Calculated properties

cubic perovskite lanthanum orthoferrite; CHGNet 0.3.0 (machine-learned potential); lowest zone-centre optic mode frequency (negative when imaginary): -145.9 cm⁻¹
TaNbGe [Fmmm], +2% uniaxial strain along [001]; r2SCAN meta-GGA; lowest zone-centre optic mode frequency (negative when imaginary): 78.40 cm⁻¹
Ca2SbI [R-3m]; DFT (PBEsol); lowest zone-centre optic mode frequency (negative when imaginary): 51.88 cm⁻¹; ε_∞ (isotropic average): 7.255; direction-averaged n(0): 2.693
antimonselite (antimony(III) selenide); rVV10; lowest zone-centre optic mode frequency (negative when imaginary): 12.29 cm⁻¹
ordered LaP0.25As0.25Sb0.5 [P2/m]; PET-OMAD-S (machine-learned potential); lowest zone-centre optic mode frequency (negative when imaginary): 43.77 cm⁻¹
Sc3Mo [Immm]; r2SCAN meta-GGA; lowest zone-centre optic mode frequency (negative when imaginary): -65.49 cm⁻¹
Ba2VO4 (barium vanadium oxide) [I4/mmm], (100) plane strained biaxially by +2%; HSE06 hybrid DFT; lowest zone-centre optic mode frequency (negative when imaginary): -171.8 cm⁻¹
TbCo2B2 [I4/mmm]; DFT (PBEsol) (remark: not the ground state); lowest zone-centre optic mode frequency (negative when imaginary): 150.2 cm⁻¹
Tl2YbCl4 (thallium ytterbium chloride) [I4/mmm], at the lattice parameters of Cs2YbCl4; r2SCAN meta-GGA; lowest zone-centre optic mode frequency (negative when imaginary): -37.93 cm⁻¹
Ta-Pd compound TaPd2 [Immm], (100) plane strained biaxially by -0.75%; r2SCAN meta-GGA; lowest zone-centre optic mode frequency (negative when imaginary): 120.7 cm⁻¹
zirconium fluoride [Fdd2]; r2SCAN meta-GGA; lowest zone-centre optic mode frequency (negative when imaginary): 80.60 cm⁻¹; ε_∞ (isotropic average): 2.246; direction-averaged n(0): 1.499 [observed: ZrF4 (phase not stated): refractive index 1.59 (monoclinic)]
Mg2IrSi2 [P4/mbm]; HSE06 hybrid DFT; lowest zone-centre optic mode frequency (negative when imaginary): 50.12 cm⁻¹